Computed values

1. Ge (germanium), substitutional Mn dopant, at the measured lattice, charge -1, spin 2, about Cs symmetry, nucleus: Ge with 4 Ge at 2.43 to 2.45 Å, 4.04 Å from the atom with the most spin: DD-PBE0 on HSE06 geometries (remark: the isotropic part lacks core polarization) isotropic ⁷³Ge hyperfine coupling a -4.49 MHz, axial ⁷³Ge hyperfine coupling b (A∥ = a + 2b) -0.17 MHz